[GGA-PBEsol] beta-Mo2N: bulk modulus = 322 GPa; vs measured: Mo2N (phase not stated): bulk modulus 301 GPa